Simulation summary

1. aqueous cleavage of the Si-H bond of SiH(SiH3)2-H (a cluster model of silicon) by acid hydrolysis with H3O⁺, extra explicit H2O: 3, etchant: 1 mol/L, pathway: direct, no adduct: r2SCAN-D4/SMD//B3LYP-D4 (remark: this method missed its lab check; probably too high, as the hydronium must stay beside the bond) Gibbs energy of the reactant complex relative to the separated reactants (25 °C) 34.5 kJ/mol, Gibbs energy of the transition state relative to the separated reactants (Si-O forms, Si-H breaks and 2 H transfers, 25 °C) 127.1 kJ/mol, Gibbs energy of the product complex relative to the separated reactants (25 °C) -3.9 kJ/mol
2. oxidation of the Ge–Si bond in Ge(OSiH3)2(SiH3)-SiH3 (a cluster model of native-oxide-covered SiGe) by aqueous peracetic acid, 3 additional explicit water molecules, 1 M etchant, stepwise oxidation: PBE0-D3(BJ)/SMD//B3LYP-D4 (remark: this method missed its lab check) Gibbs energy of the reactant complex relative to the separated reactants (25 °C) 22.2 kJ/mol, Gibbs energy of the first transition state relative to the separated reactants (Ge-O forms and 3 H transfers, 25 °C) 63.4 kJ/mol, Gibbs energy of the first intermediate relative to the separated reactants (adduct, 25 °C) 59.1 kJ/mol, Gibbs energy of the second transition state relative to the separated reactants (Si-O forms and Ge-O breaks, 25 °C) 77.6 kJ/mol, Gibbs energy of the second intermediate relative to the separated reactants (with the bond whole, 25 °C) 63.0 kJ/mol, Gibbs energy of the third transition state relative to the separated reactants (Ge-O forms, Ge-Si breaks, O-O breaks and H transfer, 25 °C) 67.7 kJ/mol
3. reaction SiH(SiH3)(OH)-SiH3 + HF2⁻ (Si-Si cleavage, aqueous, Si cluster model), microsolvated by 3 extra waters, 1 mol/L etchant, associative route: DLPNO-CCSD(T)/CBS//B3LYP-D4 plus ωB97M-V/SMD solvation (remark: this method missed its lab check) Gibbs energy of the reactant complex relative to the separated reactants (25 °C) 20.6 kJ/mol, Gibbs energy of the first transition state relative to the separated reactants (Si-F forms and 2 H transfers, 25 °C) 66.7 kJ/mol, Gibbs energy of the first intermediate relative to the separated reactants (adduct, 25 °C) 42.7 kJ/mol, Gibbs energy of the second transition state relative to the separated reactants (Si-Si breaks, 25 °C) 73.5 kJ/mol, Gibbs energy of the second intermediate relative to the separated reactants (with the bond broken and a new group on the center, 25 °C) 68.5 kJ/mol, Gibbs energy of the third transition state relative to the separated reactants (2 H transfers, 25 °C) 74.2 kJ/mol
4. the aqueous cleavage of the Si-N bond of Si(OSiH3)2(OH)-NHSiH3 (a cluster model of silicon oxynitride) by HF2⁻, 3 further explicit waters, etchant at 1 mol/L, associative path: ωB97M-V/C-PCM//B3LYP-D4 (remark: this method missed its lab check) Gibbs energy of the reactant complex relative to the separated reactants (25 °C) 17.8 kJ/mol, Gibbs energy of the first transition state relative to the separated reactants (Si-F forms, 25 °C) 65.0 kJ/mol, Gibbs energy of the intermediate relative to the separated reactants (adduct, 25 °C) 17.4 kJ/mol, Gibbs energy of the second transition state relative to the separated reactants (Si-N breaks, 25 °C) 18.5 kJ/mol, Gibbs energy of the product complex relative to the separated reactants (25 °C) -6.1 kJ/mol
5. HF-induced scission of the Si–O linkage of Si(OH)3-OH in the aqueous phase, no further explicit waters, etchant at 1 mol/L, associative path: PBE0-D3(BJ)/SMD//B3LYP-D4 (remark: this method missed its lab check) Gibbs energy of the reactant complex relative to the separated reactants (25 °C) 3.6 kJ/mol, Gibbs energy of the first transition state relative to the separated reactants (Si-F forms and H transfer, 25 °C) 96.3 kJ/mol, Gibbs energy of the intermediate relative to the separated reactants (adduct, 25 °C) 8.2 kJ/mol, Gibbs energy of the product complex relative to the separated reactants (25 °C) -32.6 kJ/mol
6. aqueous-phase scission of the silicon–germanium bond in SiH(GeH3)F-GeH3 (a molecular model for SiGe) by the HF2⁻ ion, microsolvated by 3 extra waters, 1 mol/L etchant, associative route: ωB97M-V/C-PCM//B3LYP-D4 (remark: this method missed its lab check) Gibbs energy of the reactant complex relative to the separated reactants (25 °C) 23.0 kJ/mol, Gibbs energy of the first intermediate relative to the separated reactants (adduct, 25 °C) 12.2 kJ/mol, Gibbs energy of the second intermediate relative to the separated reactants (with the bond broken and a new group on the center, 25 °C) 39.7 kJ/mol, Gibbs energy of the third transition state relative to the separated reactants (Si-F forms and H transfer, 25 °C) 41.9 kJ/mol, Gibbs energy of the third intermediate relative to the separated reactants (with the bond broken and a new group on the center, 25 °C) 35.1 kJ/mol, Gibbs energy of the fourth transition state relative to the separated reactants (2 H transfers, 25 °C) 38.0 kJ/mol
7. acid hydrolysis of the Si–O bond in the SiO2 cluster model Si(OSiH3)(OH)2-OSiH3 by aqueous H3O⁺, microsolvated by 3 extra waters, 1 mol/L etchant, associative route: PBE0-D3(BJ)/SMD//B3LYP-D4 (remark: this method missed its lab check; probably too high, as the hydronium must stay beside the bond) Gibbs energy of the reactant complex relative to the separated reactants (25 °C) 25.8 kJ/mol, Gibbs energy of the first transition state relative to the separated reactants (Si-O forms, 25 °C) 85.5 kJ/mol, Gibbs energy of the first intermediate relative to the separated reactants (adduct, 25 °C) 83.4 kJ/mol, Gibbs energy of the second transition state relative to the separated reactants (H transfer, 25 °C) 87.3 kJ/mol, Gibbs energy of the second intermediate relative to the separated reactants (adduct, 25 °C) 79.6 kJ/mol, Gibbs energy of the third transition state relative to the separated reactants (Si-O breaks and H transfer, 25 °C) 83.4 kJ/mol
8. H2F3⁻-induced rupture of the Si–Si bond in the model silicon cluster SiH3-SiH3 in water, microsolvated by 3 extra waters, 1 mol/L etchant, associative route: ωB97M-V/C-PCM//B3LYP-D4 (remark: this method missed its lab check) Gibbs energy of the reactant complex relative to the separated reactants (25 °C) 32.4 kJ/mol, Gibbs energy of the first transition state relative to the separated reactants (Si-F forms and 2 H transfers, 25 °C) 80.9 kJ/mol, Gibbs energy of the intermediate relative to the separated reactants (adduct, 25 °C) 71.4 kJ/mol, Gibbs energy of the second transition state relative to the separated reactants (Si-Si breaks and 2 H transfers, 25 °C) 98.6 kJ/mol, Gibbs energy of the product complex relative to the separated reactants (25 °C) -70.4 kJ/mol
9. Si-N cleavage reaction in silicon nitride wet etching by aqueous HF2⁻ (model cluster Si(NH2)2F-NHSiH3), 1 further explicit water, etchant at 1 mol/L, associative path: DLPNO-CCSD(T)/CBS//B3LYP-D4 plus ωB97M-V/SMD solvation (remark: this method missed its lab check; with so few waters the separated reactants lie too high, so the etchant seems too reactive) Gibbs energy of the reactant complex relative to the separated reactants (25 °C) 26.2 kJ/mol, Gibbs energy of the first transition state relative to the separated reactants (Si-F forms and H transfer, 25 °C) 45.2 kJ/mol, Gibbs energy of the first intermediate relative to the separated reactants (adduct, 25 °C) 22.1 kJ/mol, Gibbs energy of the second intermediate relative to the separated reactants (adduct, 25 °C) -12.5 kJ/mol, Gibbs energy of the third transition state relative to the separated reactants (Si-F forms, 25 °C) 33.6 kJ/mol, Gibbs energy of the third intermediate relative to the separated reactants (adduct, 25 °C) -17.0 kJ/mol
10. Si nitride Si-N scission by H2SO4 (SiF3-N(SiH3)2 cluster, aqueous phase), explicit solvation by 3 extra waters, 1 molar etchant in preassociated form, associative channel: ωB97M-V/SMD//B3LYP-D4 (remark: this method missed its lab check) Gibbs energy of the reactant complex relative to the separated reactants (25 °C) 32.9 kJ/mol, Gibbs energy of the first intermediate relative to the separated reactants (adduct, 25 °C) 35.5 kJ/mol, Gibbs energy of the second transition state relative to the separated reactants (H transfer, 25 °C) 51.4 kJ/mol, Gibbs energy of the second intermediate relative to the separated reactants (adduct, 25 °C) 38.8 kJ/mol, Gibbs energy of the third intermediate relative to the separated reactants (adduct, 25 °C) 23.9 kJ/mol, Gibbs energy of the fourth transition state relative to the separated reactants (Si-O forms and H transfer, 25 °C) 43.6 kJ/mol
11. the aqueous cleavage of the Sn-O bond of Sn(OH)3-OGa(OH)2(H2O) (a cluster model of an oxide of In, Ga, Zn or Sn, such as IGZO or ITO) by oxalic acid, 3 further explicit waters, etchant at 1 mol/L, a path on which the metal first binds the new group: ωB97M-V/C-PCM//B3LYP-D4 (remark: this method missed its lab check; includes the metal's uptake of water; the metal may hold too few waters; forms with a further bridge, which can be much lower, were left out) Gibbs energy of the reactant complex relative to the separated reactants (25 °C) -36.5 kJ/mol, Gibbs energy of the first transition state relative to the separated reactants (Sn-O forms, 25 °C) -36.0 kJ/mol, Gibbs energy of the first intermediate relative to the separated reactants (with the bond whole and a new group other than water on the metal, 25 °C) -78.1 kJ/mol, Gibbs energy of the second transition state relative to the separated reactants (Sn-O forms, 25 °C) -14.8 kJ/mol, Gibbs energy of the second intermediate relative to the separated reactants (with the bond whole and a new group other than water on the metal, 25 °C) -122.7 kJ/mol, Gibbs energy of the third transition state relative to the separated reactants (Sn-O breaks, 25 °C) -66.0 kJ/mol
12. Si–N bond cleavage in Si(NH2)2F-NHSiH3 (a silicon nitride cluster model) by OH⁻ with N(CH3)4⁺ in aqueous solution, explicit solvation by 3 extra waters, 1 molar etchant in preassociated form, associative channel: r2SCAN-D4/SMD//B3LYP-D4 (remark: this method missed its lab check) Gibbs energy of the reactant complex relative to the separated reactants (25 °C) 21.7 kJ/mol, Gibbs energy of the first transition state relative to the separated reactants (Si-O forms and H transfer, 25 °C) 41.6 kJ/mol, Gibbs energy of the first intermediate relative to the separated reactants (adduct, 25 °C) -12.2 kJ/mol, Gibbs energy of the second transition state relative to the separated reactants (H transfer, 25 °C) 23.2 kJ/mol, Gibbs energy of the second intermediate relative to the separated reactants (adduct, 25 °C) 24.2 kJ/mol, Gibbs energy of the product complex relative to the separated reactants (25 °C) -36.7 kJ/mol
13. the aqueous cleavage of the Sn-O bond of Sn(OH)3-OSn(OH)3 (a cluster model of SnO2) by acid hydrolysis with H3O⁺, no further explicit waters, etchant at 1 mol/L, hydrolysis: ωB97M-V/SMD//B3LYP-D4 (remark: this method missed its lab check; includes the metal's uptake of water; the metal may hold too few waters; with so few waters the separated reactants lie too high, so the etchant seems too reactive; forms with a further bridge, which can be much lower, were left out) Gibbs energy of the reactant complex relative to the separated reactants (25 °C) -60.6 kJ/mol, Gibbs energy of the transition state relative to the separated reactants (Sn-O breaks and H transfer, 25 °C) -9.8 kJ/mol, Gibbs energy of the product complex relative to the separated reactants (25 °C) -15.3 kJ/mol
14. aqueous Si(OSiH3)3–F + H2O reaction (Si–F cleavage assisted by HF, cluster model of fluorinated SiO2), microsolvated by 3 extra waters, 1 mol/L etchant, associative route: DLPNO-CCSD(T)/CBS//B3LYP-D4 plus ωB97M-V/SMD solvation (remark: this method missed its lab check) Gibbs energy of the reactant complex relative to the separated reactants (25 °C) 32.1 kJ/mol, Gibbs energy of the intermediate relative to the separated reactants (adduct, 25 °C) 83.0 kJ/mol, Gibbs energy of the second transition state relative to the separated reactants (Si-F breaks, 25 °C) 98.3 kJ/mol, Gibbs energy of the product complex relative to the separated reactants (25 °C) 55.8 kJ/mol
15. Si-N cleavage reaction in silicon nitride wet etching by aqueous H2F3⁻ (model cluster Si(NHSiH3)3-NH2), microsolvated by 3 extra waters, 1 mol/L etchant, associative route: PBE0-D3(BJ)/SMD//B3LYP-D4 (remark: this method missed its lab check) Gibbs energy of the reactant complex relative to the separated reactants (25 °C) -3.7 kJ/mol, Gibbs energy of the first transition state relative to the separated reactants (Si-F forms, 25 °C) 27.2 kJ/mol, Gibbs energy of the intermediate relative to the separated reactants (adduct, 25 °C) -34.5 kJ/mol, Gibbs energy of the second transition state relative to the separated reactants (Si-N breaks and H transfer, 25 °C) -6.6 kJ/mol, Gibbs energy of the product complex relative to the separated reactants (25 °C) -68.0 kJ/mol
16. Si–H bond cleavage in the silicon cluster model SiH(SiH3)2-H by H2F3⁻ in aqueous solution, microsolvated by 3 extra waters, 1 mol/L etchant, associative route: DLPNO-CCSD(T)/CBS//B3LYP-D4 plus ωB97M-V/SMD solvation (remark: this method missed its lab check) Gibbs energy of the reactant complex relative to the separated reactants (25 °C) 32.0 kJ/mol, Gibbs energy of the first transition state relative to the separated reactants (Si-F forms and 2 H transfers, 25 °C) 84.4 kJ/mol, Gibbs energy of the intermediate relative to the separated reactants (adduct, 25 °C) 78.6 kJ/mol, Gibbs energy of the second transition state relative to the separated reactants (Si-H breaks and 2 H transfers, 25 °C) 95.0 kJ/mol, Gibbs energy of the product complex relative to the separated reactants (25 °C) -35.0 kJ/mol